Q: What does r2SCAN give for ZrRuAl [Pnma]?
A: The imaginary part of the dielectric constant due to interband transitions at 0.5 eV is 63, the imaginary part of the dielectric constant due to interband transitions at 0.75 eV is 59, the imaginary part of the dielectric constant due to interband transitions at 1 eV is 41, the imaginary part of the dielectric constant due to interband transitions at 1.25 eV is 36, the imaginary part of the dielectric constant due to interband transitions at 1.5 eV is 31 and the imaginary part of the dielectric constant due to interband transitions at 2 eV is 23.